Relaxed structures from a DFT study of F on C's site at the Si core of the basal 90° Shockley partial in SiC (P63mc)

They can include metastable forms and reference structures, such as a clean host or a free molecule. Learned potentials proposed many of the starting structures, and made any amorphous part.

The defect in the dipole's cell (C447FSi448, charge +1), relaxed in r2SCAN:
896
Lattice="19.5304 -20.1947 -1.4829 17.7455 20.1947 1.5496 0 0 12.3107" pbc="T T T"
C 7.013 -2.98 -0.083
Si 5.336 -2.254 -0.099
C 19.114 -17.965 -0.015
Si 20.913 -17.342 -0.022
C 15.702 -15.406 0.007
C 20.99 -15.448 -0.002
Si 17.476 -14.789 0.006
Si 22.783 -14.825 0.001
C 17.505 -12.901 0.022
C 22.818 -12.92 0.024
Si 15.74 -12.272 0.024
Si 21.045 -12.284 0.024
Si 26.39 -12.316 0.045
C 10.43 -10.418 0.028
C 15.737 -10.395 0.037
C 21.052 -10.39 0.039
C 26.399 -10.396 0.049
Si 13.963 -9.777 0.038
Si 19.272 -9.758 0.042
Si 24.617 -9.752 0.045
C 8.648 -7.954 0.006
Si 10.42 -7.357 0.039
C 31.809 -5.306 0.041
Si 6.936 -4.854 -0.031
Si 28.152 -4.628 0.015
C 33.719 -2.8 0.022
C 28.136 -2.619 0
Si 31.953 -2.135 0.006
C 13.94 -7.9 0.052
C 19.248 -7.863 0.057
C 24.61 -7.834 0.056
C 29.972 -7.822 0.053
Si 15.694 -7.257 0.059
Si 21.018 -7.231 0.058
Si 26.39 -7.191 0.055
C 10.412 -5.508 0.062
C 15.642 -5.374 0.08
C 20.963 -5.34 0.073
C 26.368 -5.267 0.06
Si 12.138 -4.818 0.083
Si 17.388 -4.726 0.08
Si 22.728 -4.695 0.072
C 12.083 -2.934 0.128
C 17.274 -2.834 0.098
C 22.608 -2.802 0.086
Si 15.478 -2.218 0.114
Si 20.779 -2.185 0.09
Si 26.159 -2.073 0.077
C 15.251 -0.332 0.14
C 20.555 -0.303 0.1
Si 18.756 0.324 0.105
Si 23.995 0.363 0.125
Si 10.32 -2.408 0.155
C 25.76 -0.236 0.159
Si 13.425 0.279 0.191
C 9.897 -0.574 0.452
C 8.31 -0.559 1.102
Si 7.891 -2.392 1.443
C 2.937 -0.317 1.424
Si 4.765 0.293 1.372
C 4.943 2.184 1.436
Si 6.783 2.768 1.441
Si 18.267 -17.323 1.53
C 23.662 -15.47 1.536
C 18.338 -15.434 1.542
Si 20.12 -14.807 1.542
Si 7.767 -7.351 1.539
C 7.78 -5.496 1.522
C 4.439 -2.876 1.452
Si 2.718 -2.213 1.459
Si 34.676 -2.179 1.549
C 34.896 -0.285 1.526
Si 36.703 0.339 1.523
Si 31.616 0.492 1.549
C 31.617 2.32 1.547
Si 33.397 2.917 1.546
C 6.824 4.677 1.496
Si 10.43 10.434 1.543
C 15.8 12.312 1.535
C 21.1 12.283 1.536
Si 17.587 12.932 1.532
Si 22.873 12.886 1.536
Si 12.242 12.973 1.535
C 17.645 14.826 1.514
C 22.909 14.763 1.514
Si 14.102 15.491 1.517
Si 19.439 15.452 1.507
C 19.557 17.35 1.479
Si 17.816 17.998 1.485
Si 14.843 -14.765 1.551
C 14.861 -12.888 1.562
C 20.156 -12.91 1.56
C 25.491 -12.945 1.577
Si 13.094 -12.268 1.562
Si 18.388 -12.277 1.563
Si 23.715 -12.296 1.568
C 13.089 -10.404 1.573
C 18.39 -10.391 1.578
C 23.725 -10.39 1.581
Si 11.313 -9.806 1.57
Si 16.614 -9.762 1.58
Si 21.941 -9.755 1.582
Si 27.29 -9.753 1.591
C 11.301 -7.946 1.578
C 16.587 -7.874 1.596
C 21.925 -7.851 1.595
C 27.293 -7.819 1.594
Si 13.052 -7.297 1.593
Si 18.349 -7.241 1.599
Si 23.7 -7.214 1.597
Si 29.076 -7.187 1.591
C 13.017 -5.424 1.617
C 18.291 -5.354 1.615
C 23.658 -5.314 1.609
C 29.082 -5.224 1.583
Si 9.542 -4.918 1.602
Si 14.75 -4.751 1.623
Si 20.048 -4.713 1.616
Si 25.431 -4.654 1.608
Si 30.927 -4.675 1.577
C 19.928 -2.821 1.63
C 25.334 -2.758 1.623
C 30.951 -2.713 1.562
Si 29.087 -2.424 1.561
Si 18.119 -2.2 1.638
Si 23.461 -2.156 1.628
C 17.912 -0.315 1.65
F 30.005 0.007 1.631
Si 21.393 0.338 1.641
C 10.511 2.086 1.647
C 15.935 2.203 1.639
C 21.241 2.23 1.62
C 26.467 2.337 1.601
Si 12.304 2.769 1.643
Si 17.697 2.838 1.625
Si 22.98 2.875 1.615
Si 28.178 2.998 1.555
C 12.238 4.674 1.6
C 17.613 4.728 1.6
C 22.92 4.759 1.594
C 28.187 4.851 1.562
Si 8.63 5.287 1.56
Si 14.021 5.332 1.597
Si 19.378 5.366 1.594
Si 24.663 5.427 1.588
Si 29.951 5.449 1.562
C 8.638 7.22 1.554
C 13.992 7.242 1.575
C 19.339 7.259 1.576
C 24.643 7.297 1.576
C 29.956 7.316 1.572
Si 12.205 7.863 1.568
Si 17.559 7.88 1.573
Si 22.869 7.893 1.574
Si 28.181 7.92 1.572
C 12.207 9.781 1.551
C 17.551 9.772 1.556
C 22.857 9.765 1.56
Si 15.778 10.408 1.552
Si 21.09 10.396 1.554
Si 26.398 10.379 1.566
C 9.558 -3.088 1.665
C 14.649 -2.859 1.652
Si 12.866 -2.259 1.676
C 23.177 -0.285 1.652
Si 16.1 0.31 1.669
Si 26.718 0.461 1.66
C 12.575 -0.377 1.758
Si 10.705 0.185 1.89
Si 7.495 0.207 2.75
C 5.623 -0.36 2.882
Si 6.936 -4.853 3.046
C 7.013 -2.98 2.995
Si 5.336 -2.254 2.979
Si 2.084 0.323 2.973
C 7.688 2.105 2.97
C 2.249 2.215 2.994
Si 4.064 2.827 2.984
Si 5.935 5.332 3.036
C 20.291 14.807 3.05
Si 22.073 15.421 3.044
Si 16.784 15.466 3.05
C 16.896 17.366 3.029
C 19.117 -17.966 3.065
Si 20.914 -17.342 3.057
C 15.7 -15.417 3.085
C 20.991 -15.448 3.077
Si 17.474 -14.794 3.085
Si 22.783 -14.825 3.08
C 17.504 -12.903 3.099
C 22.818 -12.92 3.103
Si 15.741 -12.27 3.103
Si 21.045 -12.284 3.103
Si 26.391 -12.316 3.123
C 10.429 -10.416 3.105
C 15.737 -10.394 3.116
C 21.053 -10.39 3.118
C 26.399 -10.396 3.127
Si 13.963 -9.777 3.116
Si 19.272 -9.758 3.12
Si 24.617 -9.751 3.124
C 8.648 -7.952 3.084
C 13.94 -7.899 3.13
C 19.248 -7.862 3.135
C 24.612 -7.833 3.134
C 29.973 -7.822 3.131
Si 10.42 -7.357 3.116
Si 15.694 -7.257 3.137
Si 21.018 -7.231 3.137
Si 26.391 -7.19 3.138
C 10.411 -5.508 3.139
C 26.371 -5.264 3.145
C 31.812 -5.308 3.114
C 33.733 -2.806 3.088
C 28.146 -2.619 3.138
Si 31.975 -2.134 3.102
C 32.301 -0.248 3.064
Si 34.097 0.361 3.079
C 23.87 2.252 3.148
C 34.227 2.25 3.082
C 29.035 2.408 3.103
Si 9.547 2.692 3.138
Si 25.581 2.945 3.134
Si 30.788 2.961 3.105
C 9.53 4.627 3.117
C 14.935 4.712 3.141
C 20.274 4.738 3.136
C 25.552 4.814 3.118
C 30.822 4.824 3.1
Si 11.322 5.296 3.13
Si 16.709 5.354 3.135
Si 22.029 5.38 3.13
Si 27.302 5.463 3.101
C 11.312 7.222 3.109
C 16.671 7.254 3.115
C 21.996 7.266 3.115
C 27.296 7.322 3.107
Si 9.532 7.863 3.094
Si 14.885 7.873 3.111
Si 20.22 7.883 3.112
Si 25.52 7.911 3.111
C 9.537 9.79 3.083
C 14.882 9.775 3.093
C 20.208 9.767 3.096
C 25.512 9.771 3.106
Si 13.106 10.416 3.088
Si 18.44 10.403 3.092
Si 23.738 10.384 3.097
C 13.127 12.333 3.074
C 18.458 12.3 3.073
C 23.74 12.258 3.08
Si 14.923 12.945 3.071
Si 20.236 12.918 3.071
C 14.976 14.846 3.055
C 15.642 -5.374 3.158
C 20.964 -5.34 3.151
Si 12.138 -4.818 3.16
Si 17.388 -4.726 3.158
Si 22.73 -4.694 3.153
Si 28.157 -4.626 3.151
C 12.083 -2.934 3.206
C 17.273 -2.835 3.176
C 22.613 -2.801 3.17
Si 10.32 -2.408 3.232
Si 15.477 -2.218 3.192
Si 20.783 -2.186 3.17
Si 26.172 -2.073 3.166
C 15.25 -0.333 3.218
C 20.566 -0.304 3.184
C 25.823 -0.233 3.197
Si 18.761 0.324 3.186
Si 24.037 0.36 3.172
C 13.244 2.172 3.193
C 18.601 2.216 3.166
Si 15.017 2.819 3.174
Si 20.352 2.852 3.157
Si 13.425 0.279 3.269
Si 28.655 0.622 3.306
C 9.896 -0.574 3.529
C 8.31 -0.559 4.18
C 4.439 -2.876 4.53
Si 7.891 -2.392 4.521
Si 2.718 -2.213 4.537
C 2.936 -0.317 4.503
C 29.744 -0.209 4.54
Si 4.765 0.293 4.45
C 4.943 2.184 4.514
Si 6.783 2.768 4.519
C 18.017 19.894 4.543
Si 18.261 -17.327 4.608
C 23.662 -15.47 4.614
C 18.336 -15.437 4.62
Si 14.841 -14.77 4.627
Si 20.118 -14.808 4.62
C 14.86 -12.89 4.639
C 20.155 -12.911 4.638
Si 13.094 -12.267 4.641
Si 18.387 -12.279 4.641
Si 23.715 -12.295 4.647
Si 11.313 -9.806 4.648
Si 7.767 -7.351 4.617
C 7.779 -5.496 4.6
C 31.016 -2.76 4.638
Si 34.68 -2.183 4.629
Si 29.238 -2.053 4.639
C 34.909 -0.289 4.616
Si 36.708 0.337 4.608
Si 31.482 0.401 4.599
C 31.613 2.284 4.626
Si 33.384 2.895 4.627
Si 28.162 3.051 4.647
C 6.824 4.677 4.574
C 28.184 4.885 4.641
Si 8.63 5.287 4.638
Si 29.954 5.462 4.641
C 8.638 7.22 4.632
C 29.958 7.325 4.65
Si 12.206 7.863 4.646
Si 22.87 7.891 4.65
Si 28.18 7.922 4.649
C 12.207 9.781 4.629
C 17.551 9.772 4.633
C 22.858 9.764 4.638
Si 10.431 10.434 4.622
Si 15.778 10.408 4.629
Si 21.09 10.396 4.632
Si 26.397 10.38 4.644
C 15.8 12.312 4.612
C 21.1 12.283 4.613
Si 17.587 12.931 4.609
Si 22.873 12.886 4.614
Si 12.244 12.972 4.61
C 17.646 14.825 4.591
C 22.909 14.763 4.592
Si 14.107 15.488 4.593
Si 19.439 15.452 4.584
C 19.558 17.35 4.555
Si 17.818 17.997 4.562
C 25.491 -12.945 4.655
C 13.089 -10.404 4.652
C 18.389 -10.392 4.656
C 23.725 -10.389 4.66
Si 16.614 -9.762 4.658
Si 21.942 -9.754 4.66
Si 27.291 -9.751 4.67
C 11.301 -7.945 4.656
C 16.587 -7.874 4.674
C 21.926 -7.85 4.673
C 27.295 -7.82 4.673
Si 13.052 -7.297 4.671
Si 18.349 -7.241 4.677
Si 23.702 -7.211 4.676
Si 29.08 -7.182 4.673
C 13.017 -5.424 4.695
C 18.291 -5.355 4.693
C 23.661 -5.312 4.687
C 29.097 -5.242 4.668
Si 9.542 -4.918 4.68
Si 14.749 -4.751 4.701
Si 20.048 -4.713 4.693
Si 30.932 -4.663 4.658
Si 25.435 -4.647 4.694
C 9.558 -3.088 4.743
C 14.649 -2.859 4.729
C 19.927 -2.822 4.707
C 25.346 -2.748 4.71
Si 18.118 -2.201 4.715
Si 23.478 -2.154 4.708
C 17.912 -0.316 4.726
C 23.231 -0.277 4.727
Si 16.1 0.31 4.746
Si 21.419 0.34 4.717
C 10.51 2.086 4.724
C 15.935 2.203 4.716
C 21.25 2.229 4.695
C 26.433 2.4 4.686
Si 12.304 2.769 4.72
Si 17.697 2.838 4.702
Si 22.99 2.873 4.686
C 12.237 4.674 4.678
C 17.613 4.728 4.677
C 22.924 4.757 4.669
Si 14.021 5.332 4.675
Si 19.378 5.366 4.671
Si 24.668 5.422 4.658
C 13.992 7.242 4.653
C 19.339 7.259 4.653
C 24.646 7.294 4.65
Si 17.559 7.88 4.651
Si 12.865 -2.26 4.754
C 12.575 -0.377 4.835
Si 26.654 0.545 4.76
Si 10.705 0.185 4.968
Si 7.495 0.207 5.828
C 5.622 -0.36 5.96
Si 28.882 0.549 6.014
C 7.688 2.105 6.048
C 19.113 -17.968 6.144
Si 20.911 -17.343 6.135
Si 6.936 -4.853 6.124
C 7.012 -2.98 6.073
Si 5.336 -2.254 6.057
C 32.282 -0.262 6.137
Si 2.084 0.323 6.053
C 2.249 2.214 6.073
Si 4.064 2.827 6.062
Si 5.935 5.332 6.114
Si 14.923 12.944 6.149
Si 20.236 12.918 6.148
C 14.977 14.843 6.133
C 20.29 14.807 6.128
Si 22.073 15.421 6.122
Si 16.784 15.465 6.127
C 16.9 17.363 6.106
C 15.695 -15.422 6.162
C 20.99 -15.449 6.155
Si 17.469 -14.797 6.162
Si 22.782 -14.826 6.157
C 17.502 -12.905 6.177
C 22.817 -12.92 6.18
Si 15.739 -12.272 6.18
Si 21.045 -12.285 6.18
Si 26.391 -12.316 6.201
C 10.429 -10.415 6.184
C 15.737 -10.395 6.194
C 21.053 -10.39 6.195
C 26.4 -10.396 6.205
Si 13.963 -9.777 6.194
Si 19.272 -9.758 6.198
Si 24.619 -9.749 6.202
C 8.647 -7.953 6.162
C 13.94 -7.9 6.208
C 19.249 -7.862 6.212
C 24.615 -7.83 6.212
C 29.974 -7.826 6.21
Si 10.419 -7.357 6.194
Si 15.694 -7.257 6.215
Si 21.019 -7.23 6.214
Si 26.397 -7.18 6.214
C 10.411 -5.509 6.217
C 15.642 -5.375 6.235
C 20.964 -5.339 6.228
C 26.384 -5.255 6.22
C 31.816 -5.317 6.195
Si 12.137 -4.819 6.238
Si 17.388 -4.726 6.236
Si 22.73 -4.692 6.229
Si 28.178 -4.577 6.203
C 22.614 -2.8 6.242
C 33.747 -2.812 6.171
C 28.181 -2.6 6.175
Si 20.785 -2.186 6.245
Si 26.227 -2.068 6.243
Si 31.988 -2.146 6.174
Si 34.068 0.354 6.154
C 18.602 2.216 6.241
C 34.222 2.243 6.161
C 23.867 2.259 6.232
C 29.018 2.403 6.158
Si 9.547 2.692 6.216
Si 20.354 2.852 6.231
Si 25.568 2.968 6.224
Si 30.779 2.953 6.165
C 9.53 4.627 6.195
C 14.935 4.712 6.219
C 20.275 4.738 6.211
C 25.548 4.83 6.203
C 30.819 4.822 6.174
Si 11.322 5.296 6.208
Si 16.709 5.354 6.212
Si 22.03 5.381 6.205
Si 27.298 5.474 6.185
C 11.312 7.222 6.186
C 16.671 7.254 6.192
C 21.996 7.266 6.191
C 27.295 7.33 6.188
Si 9.532 7.864 6.172
Si 14.886 7.873 6.189
Si 20.22 7.883 6.189
Si 25.519 7.913 6.188
C 9.538 9.79 6.161
C 14.882 9.775 6.171
C 20.208 9.767 6.174
C 25.511 9.772 6.182
Si 13.106 10.416 6.166
Si 18.439 10.403 6.169
Si 23.738 10.385 6.175
C 13.126 12.333 6.151
C 18.458 12.3 6.151
C 23.739 12.258 6.158
C 12.082 -2.934 6.283
C 17.272 -2.835 6.253
Si 10.32 -2.408 6.31
Si 15.477 -2.218 6.269
C 15.25 -0.333 6.295
C 20.571 -0.304 6.251
C 25.883 -0.211 6.322
Si 13.424 0.279 6.346
Si 18.763 0.324 6.258
Si 24.059 0.371 6.273
C 13.244 2.172 6.271
Si 15.017 2.819 6.251
C 9.896 -0.574 6.607
C 8.31 -0.559 7.258
Si 4.765 0.293 7.528
C 4.439 -2.876 7.608
Si 7.891 -2.392 7.598
Si 2.717 -2.213 7.616
C 2.937 -0.318 7.582
C 29.654 -0.198 7.577
C 4.944 2.184 7.592
Si 6.783 2.768 7.597
C 19.558 17.349 7.634
Si 17.818 17.997 7.642
C 18.018 19.893 7.627
Si 18.254 -17.329 7.683
C 23.662 -15.47 7.692
C 18.333 -15.439 7.698
Si 14.836 -14.773 7.702
Si 20.116 -14.809 7.697
C 14.859 -12.893 7.716
C 20.154 -12.911 7.715
C 25.49 -12.945 7.732
Si 13.092 -12.27 7.718
Si 18.386 -12.28 7.718
Si 23.715 -12.295 7.723
C 13.088 -10.406 7.73
C 18.389 -10.392 7.733
C 23.726 -10.389 7.736
Si 11.313 -9.806 7.726
Si 16.613 -9.763 7.736
Si 21.942 -9.754 7.737
Si 27.292 -9.749 7.747
C 11.301 -7.946 7.734
C 27.296 -7.819 7.75
Si 7.767 -7.351 7.694
Si 13.052 -7.297 7.749
Si 29.079 -7.174 7.746
C 7.779 -5.496 7.678
C 29.094 -5.235 7.738
Si 30.927 -4.66 7.732
C 31.006 -2.759 7.713
Si 34.68 -2.183 7.707
Si 29.216 -2.051 7.693
C 34.894 -0.29 7.695
Si 36.697 0.336 7.686
Si 31.435 0.39 7.654
C 31.596 2.277 7.695
Si 33.371 2.888 7.699
Si 28.164 3.024 7.707
C 6.824 4.677 7.651
C 22.92 4.761 7.747
C 28.181 4.87 7.714
Si 8.63 5.287 7.716
Si 19.379 5.366 7.748
Si 24.66 5.435 7.737
Si 29.95 5.455 7.716
C 8.638 7.22 7.71
C 13.993 7.241 7.73
C 19.34 7.258 7.731
C 24.642 7.303 7.729
C 29.956 7.322 7.727
Si 12.206 7.864 7.723
Si 17.559 7.88 7.728
Si 22.868 7.895 7.728
Si 28.18 7.924 7.728
C 12.208 9.78 7.707
C 17.551 9.772 7.711
C 22.856 9.766 7.715
Si 10.431 10.435 7.7
Si 15.778 10.408 7.707
Si 21.089 10.397 7.71
Si 26.397 10.379 7.722
C 15.8 12.312 7.69
C 21.1 12.283 7.691
Si 17.587 12.931 7.687
Si 22.872 12.886 7.692
Si 12.244 12.972 7.69
C 17.645 14.825 7.67
C 22.909 14.763 7.67
Si 14.106 15.484 7.672
Si 19.439 15.452 7.662
C 16.587 -7.874 7.751
C 21.927 -7.85 7.75
Si 18.349 -7.241 7.754
Si 23.704 -7.209 7.752
C 13.017 -5.424 7.773
C 18.291 -5.355 7.77
C 23.662 -5.309 7.763
Si 9.542 -4.918 7.757
Si 14.749 -4.751 7.779
Si 20.048 -4.713 7.77
Si 25.439 -4.644 7.762
C 9.557 -3.088 7.821
C 14.649 -2.859 7.807
C 19.927 -2.821 7.782
C 25.35 -2.744 7.776
Si 12.865 -2.26 7.831
Si 18.119 -2.2 7.791
Si 23.478 -2.154 7.78
C 17.913 -0.315 7.8
C 23.21 -0.279 7.796
Si 16.101 0.31 7.822
Si 21.408 0.34 7.788
C 10.511 2.086 7.802
C 15.936 2.203 7.793
C 21.243 2.23 7.772
C 26.429 2.391 7.767
Si 12.304 2.77 7.798
Si 17.698 2.838 7.778
Si 22.979 2.877 7.765
C 12.238 4.674 7.755
C 17.614 4.728 7.754
Si 14.021 5.332 7.752
C 12.575 -0.377 7.913
Si 26.628 0.543 7.939
Si 10.705 0.185 8.045
Si 7.496 0.206 8.905
C 5.623 -0.36 9.038
Si 5.336 -2.254 9.134
Si 2.082 0.322 9.13
Si 28.808 0.544 9.058
C 7.689 2.105 9.125
Si 4.063 2.827 9.139
C 19.11 -17.967 9.219
Si 20.911 -17.343 9.211
C 15.692 -15.422 9.239
C 20.989 -15.45 9.232
Si 17.468 -14.797 9.239
Si 22.782 -14.826 9.234
C 8.648 -7.954 9.239
Si 6.936 -4.854 9.202
C 7.013 -2.98 9.15
C 33.737 -2.809 9.249
Si 31.972 -2.147 9.242
C 32.235 -0.26 9.216
Si 34.04 0.355 9.224
C 2.248 2.214 9.15
C 34.212 2.242 9.236
C 29.007 2.392 9.231
Si 30.767 2.945 9.234
Si 5.935 5.332 9.192
Si 9.532 7.864 9.249
C 9.537 9.789 9.238
C 14.883 9.775 9.249
Si 13.107 10.416 9.244
Si 18.439 10.404 9.247
C 13.127 12.33 9.231
C 18.457 12.301 9.229
C 23.739 12.258 9.235
Si 14.922 12.944 9.228
Si 20.236 12.918 9.227
C 14.977 14.842 9.213
C 20.29 14.808 9.206
Si 22.072 15.421 9.2
Si 16.783 15.466 9.206
C 16.9 17.364 9.186
C 17.501 -12.906 9.255
C 22.817 -12.92 9.257
Si 15.738 -12.274 9.257
Si 21.045 -12.285 9.257
Si 26.391 -12.316 9.278
C 10.429 -10.418 9.262
C 15.736 -10.396 9.271
C 21.053 -10.39 9.272
C 26.399 -10.396 9.282
Si 13.963 -9.778 9.271
Si 19.272 -9.758 9.274
Si 24.618 -9.749 9.278
C 13.94 -7.9 9.286
C 19.248 -7.862 9.29
C 24.614 -7.831 9.289
C 29.974 -7.826 9.285
Si 10.42 -7.357 9.272
Si 15.694 -7.257 9.293
Si 21.019 -7.23 9.291
Si 26.395 -7.181 9.288
C 10.411 -5.509 9.295
C 15.642 -5.374 9.313
C 20.963 -5.339 9.305
C 26.38 -5.257 9.295
C 31.813 -5.315 9.273
Si 12.137 -4.818 9.316
Si 17.388 -4.726 9.313
Si 22.729 -4.693 9.304
Si 28.172 -4.576 9.268
C 17.273 -2.834 9.33
C 22.611 -2.799 9.316
C 28.165 -2.598 9.255
Si 15.477 -2.218 9.346
Si 20.782 -2.185 9.32
Si 26.202 -2.073 9.32
C 20.564 -0.302 9.327
Si 18.759 0.324 9.334
C 13.244 2.172 9.348
C 18.601 2.216 9.32
C 23.852 2.261 9.308
Si 9.547 2.692 9.294
Si 15.018 2.819 9.329
Si 20.352 2.852 9.31
Si 25.549 2.983 9.293
C 9.53 4.628 9.273
C 14.935 4.712 9.296
C 20.275 4.738 9.29
C 25.541 4.839 9.276
C 30.814 4.815 9.251
Si 11.322 5.297 9.285
Si 16.709 5.354 9.29
Si 22.03 5.381 9.285
Si 27.298 5.468 9.257
C 11.312 7.222 9.264
C 16.672 7.253 9.27
C 21.996 7.267 9.27
C 27.296 7.326 9.264
Si 14.886 7.873 9.266
Si 20.22 7.883 9.267
Si 25.519 7.911 9.268
C 20.208 9.768 9.251
C 25.511 9.771 9.261
Si 23.738 10.385 9.253
C 12.083 -2.934 9.361
Si 10.32 -2.408 9.388
C 15.251 -0.333 9.372
C 25.778 -0.227 9.401
Si 13.425 0.279 9.423
Si 24.001 0.369 9.35
C 9.897 -0.574 9.685
C 8.31 -0.559 10.335
Si 4.766 0.293 10.605
C 4.439 -2.876 10.686
Si 7.891 -2.392 10.676
Si 2.718 -2.213 10.693
C 2.938 -0.318 10.658
C 29.611 -0.203 10.671
Si 31.395 0.4 10.739
C 4.944 2.184 10.669
Si 6.783 2.768 10.674
C 6.824 4.677 10.729
C 17.645 14.826 10.749
C 22.909 14.763 10.747
Si 14.102 15.486 10.749
Si 19.438 15.452 10.741
C 19.556 17.35 10.713
Si 17.815 17.997 10.72
C 18.013 19.893 10.704
Si 18.26 -17.325 10.76
C 23.662 -15.47 10.769
C 18.335 -15.436 10.775
Si 14.835 -14.773 10.779
Si 20.118 -14.808 10.774
C 14.858 -12.894 10.794
C 20.155 -12.911 10.793
C 25.491 -12.945 10.81
Si 13.092 -12.271 10.796
Si 18.387 -12.278 10.795
Si 23.715 -12.295 10.801
C 13.088 -10.406 10.807
C 18.389 -10.391 10.81
C 23.725 -10.389 10.813
Si 11.313 -9.807 10.803
Si 16.613 -9.762 10.812
Si 21.941 -9.755 10.814
Si 27.29 -9.751 10.823
C 11.301 -7.946 10.811
C 16.587 -7.874 10.828
C 21.925 -7.851 10.828
C 27.294 -7.821 10.826
Si 7.767 -7.352 10.772
Si 13.052 -7.297 10.826
Si 18.349 -7.241 10.831
Si 23.7 -7.213 10.828
Si 29.078 -7.182 10.818
C 7.78 -5.496 10.755
C 18.291 -5.354 10.848
C 23.657 -5.314 10.84
C 29.091 -5.241 10.808
Si 9.542 -4.918 10.835
Si 20.048 -4.713 10.847
Si 25.43 -4.652 10.833
Si 30.924 -4.661 10.805
C 25.33 -2.756 10.85
C 30.995 -2.755 10.791
Si 34.669 -2.182 10.783
Si 29.207 -2.055 10.761
C 34.879 -0.288 10.764
Si 36.693 0.337 10.76
C 31.591 2.276 10.769
C 26.397 2.414 10.831
Si 22.979 2.877 10.849
Si 33.368 2.889 10.773
Si 28.149 3.023 10.771
C 12.238 4.674 10.833
C 17.613 4.728 10.832
C 22.92 4.76 10.828
C 28.177 4.866 10.792
Si 8.63 5.287 10.794
Si 14.021 5.332 10.83
Si 19.378 5.366 10.826
Si 24.664 5.427 10.823
Si 29.948 5.45 10.792
C 8.638 7.22 10.787
C 13.993 7.241 10.808
C 19.339 7.259 10.809
C 24.644 7.297 10.81
C 29.955 7.317 10.805
Si 12.206 7.864 10.801
Si 17.559 7.88 10.806
Si 22.869 7.892 10.807
Si 28.18 7.919 10.806
C 12.208 9.78 10.785
C 17.551 9.772 10.789
C 22.857 9.765 10.793
Si 10.431 10.435 10.776
Si 15.778 10.408 10.785
Si 21.09 10.396 10.788
Si 26.397 10.378 10.8
C 15.8 12.312 10.77
C 21.1 12.283 10.769
Si 17.586 12.932 10.766
Si 22.873 12.886 10.769
Si 12.243 12.973 10.766
C 13.017 -5.424 10.85
Si 14.75 -4.751 10.856
C 9.558 -3.088 10.898
C 14.649 -2.858 10.885
C 19.927 -2.82 10.86
Si 12.866 -2.26 10.909
Si 18.118 -2.2 10.869
Si 23.461 -2.154 10.857
C 17.912 -0.315 10.878
C 23.18 -0.279 10.883
Si 16.1 0.31 10.9
Si 21.392 0.339 10.872
Si 26.497 0.553 10.947
C 10.511 2.086 10.88
C 15.935 2.203 10.871
C 21.241 2.23 10.853
Si 12.304 2.769 10.875
Si 17.697 2.838 10.857
C 12.576 -0.377 10.99
Si 10.705 0.185 11.123
Si 7.496 0.207 11.983
Si 28.561 0.594 11.981
C 5.623 -0.36 12.115
Si 2.083 0.323 12.205
C 7.688 2.105 12.203
C 2.248 2.214 12.227
Si 4.063 2.827 12.216
C 32.217 -0.244 12.302
Si 34.058 0.363 12.298
C 34.215 2.249 12.313
C 29.009 2.372 12.301
Si 30.766 2.939 12.301
C 30.812 4.808 12.329
Si 5.935 5.332 12.269
Si 27.302 5.458 12.342
C 11.312 7.222 12.342
C 16.671 7.254 12.348
C 21.996 7.267 12.348
C 27.297 7.319 12.344
Si 9.532 7.864 12.327
Si 14.886 7.873 12.344
Si 20.22 7.883 12.345
Si 25.52 7.909 12.347
C 9.537 9.79 12.316
C 14.882 9.775 12.327
C 20.208 9.767 12.329
C 25.512 9.77 12.339
Si 13.106 10.417 12.322
Si 18.439 10.404 12.325
Si 23.738 10.384 12.33
C 13.126 12.334 12.309
C 18.458 12.3 12.307
C 23.74 12.257 12.313
Si 14.922 12.946 12.306
Si 20.236 12.918 12.304
C 14.974 14.846 12.292
C 20.29 14.807 12.283
Si 22.073 15.421 12.278
Si 16.781 15.467 12.284
C 16.892 17.366 12.266
C 13.244 2.172 12.426
C 18.599 2.216 12.398
C 23.859 2.257 12.393
Si 9.547 2.692 12.371
Si 15.017 2.819 12.407
Si 20.35 2.853 12.39
Si 25.567 2.959 12.388
C 9.53 4.627 12.35
C 14.935 4.712 12.374
C 20.273 4.738 12.369
C 25.547 4.822 12.367
Si 11.322 5.296 12.363
Si 16.709 5.354 12.368
Si 22.029 5.381 12.364
C 18.015 19.893 13.775
